First-principles data

| formula | space group | system | method | remark | result |
|---|---|---|---|---|---|
| L12 ScAl3 | - | - | DFT (LDA) | - | density of states within about 0.4 eV of the Fermi level 0.314 states/eV per atom |
| ordered SnS0.2Se1.8 | P3m1 | Cl_Se (site 8 of 9), sublattice concentration 1/27 | PBEsol+D3(BJ) | doubtful: it includes the strain energy of another functional's geometry | substitution energy -0.83 eV |
| Y2CO | R-3m | - | DFT-PBE | doubtful: it includes the strain energy of another functional's geometry | formation energy -1.78 eV/atom |
| HfTaC2 | R-3m | (10-10) surface plane, thickness t = 5.6 Å | DFT-PBE | - | surface energy 3.65 J/m2 |
| SiGe | Pmma | neutral Ge vacancy, 32-atom cell | DFT-PBE | - | calculated gap between filled and empty levels 0.000 eV |
| Pt4SeS7 | P3m1 | sheet, 2 layers | DFT-PBE | doubtful | electron affinity 4.91 eV |
| Cs2SeBr6 | Fm-3m | (111) surface plane, thickness t = 18.5 Å | HSE06@PBE | - | electron affinity 3.99 eV |
| SnCd2Se2Te | P-3m1 | (11-20) surface plane, thickness t = 8.3 Å | DFT-PBEsol | - | surface energy 0.37 J/m2 |
| Cs2CrFeCl6 | C2/m | - | DFT-r2SCAN | - | net magnetic moment 0.76 μB/atom |
| FeCoN | Pmn21 | - | PET-OMat-S (machine-learned potential) | - | bulk modulus 225 GPa |
| Y2Sc4AlInN8 | P-1 | - | PW91 | - | hole mass (harmonic mean over directions) 0.499 m_e |
| SnSiO4 | P-421m | (100) surface, 9.1 Å film | RPBE | doubtful: it includes the strain energy of another functional's geometry | surface energy 0.60 J/m2 |